Simulation summary

[r2SCAN+rVV10] (NH2 + H)/AlN(10-10) at a coverage of one NH2 on each surface Al and one H on each surface N, reaction N-H* + Ti(OiPr)4 → N-Ti(OiPr)3* + iPrOH (first ligand exchange), simulation box cross-sectional area: 0.93 nm2: outward dipole of the supercell after the reaction and removal of any gaseous by-product, minus that of the pre-reaction surface = -0.19 e Å